Formula & Symmetry & Method & Remark & Energy of formation [eV per atom] \\
\hline
strontium indium aluminum germanide (SrInAlGe₂) & P3m1 & HSE06 & - & -0.36 \\
MgTl₂SiS₄ & I4̄2m & r2SCAN+D3(BJ)-ATM+SOC & - & -0.93 \\
ordered Zn₀.₇₅Hg₀.₂₅Sn₂ & Pm3̄m & vdW-DF3-opt1 & - & 0.09 \\
rubidium lithium mercury fluoride (RbLiHgF₆) & P312 & WC & - & -1.85 \\
hafnium tin oxide (HfSnO) & P3m1 & r2SCAN+rVV10 & - & -1.65 \\
Ta-Ru-Ir-Al compound Ta₂Ru₃IrAl₂ & P4mm & HSE06 & doubtful: it includes the strain energy of another functional's geometry & -0.86 \\
Co₂LiIO₆ & R3 & HSE06 & - & -0.93 \\
Zn₂K₂RbCsO₄ & Amm2 & r2SCAN+D3(BJ) & - & -1.42 \\
Zr-V-Ag compound ZrVAg & P4/nmm & HSE06 & doubtful: it includes the strain energy of another functional's geometry & 0.01 \\
Ca-Au-Sn compound CaAu₂Sn₂ & P2₁/m & r2SCAN & - & -0.50 \\
nickel copper silicide (Ni₃CuSi₂) & P6/mmm & r2SCAN & - & -0.23 \\
Ca-Pt-Cd compound Ca₂Pt₂Cd & Immm & TPSS & doubtful: it includes the strain energy of another functional's geometry & -0.74 \\
Sc2GeSe & R-3m & rev-vdW-DF2 & - & -1.31 \\
Ru-Cu-Zn-Sn compound RuCuZnSn & F4̄3m & optB88-vdW & - & 0.09 \\
ordered Mg₀.₆Zn₀.₄S & C2/m & r2SCAN & - & -1.28 \\
Zr-Pd-Au compound ZrPd₂Au & I4/mmm & PET-OMat-S (machine-learned potential) & - & -0.74 \\
radium lanthanum ruthenium oxide (Ra₂LaRuO₆) & Fm3̄m & r2SCAN+rVV10 & not the ground state & -2.68 \\
NiPt2Se6 & R-3 & r2SCAN+rVV10 & - & -0.40 \\
A15 SnZr₃ & - & r2SCAN-L & - & -0.35 \\
LiTiRhSi & F-43m & r2SCAN & - & -0.85 \\
scandium gallium silicide (Sc₃Ga₄Si₂) & P6̄2m & LDA & - & -0.60 \\
ScZrV2As2 & I4mm & r2SCAN+SOC & - & -1.01 \\
gallium scandium indium nitride (GaScInN₃) & Imm2 & HSE06 & - & -0.60 \\
indium gallium aluminum antimonide (In₃GaAl₂Sb₆) & Cm & PBEsol & - & -0.09 \\